Computed values

Formula & Space group & System & Theory & Remark & Result \\
\hline
barium rhodium germanide (BaRh$_3$Ge$_2$) & P6/mmm & Al$_{\mathrm{Ge}}$ defect, substitution level 1/12 & DFT (PBEsol) & - & electronic density of states near the Fermi level (within about 0.4 eV) 0.378 states/eV per atom \\
Nb$_2$GaC MAX phase & P6$_3$/mmc & Fe$_{\mathrm{Ga}}$ defect, dopant: Fe, 12.5% & HSE06 hybrid DFT & doubtful & net spin magnetisation per cell 2.824 μ_B \\